Calculated properties

* matlockite-type CaFI (P4/nmm): r2SCAN+D3(BJ) (remark: doubtful) conduction-band effective mass 0.62 m0
* BaSrTiSnO6 (I-4): PBEsol conduction-band effective mass 0.56 m0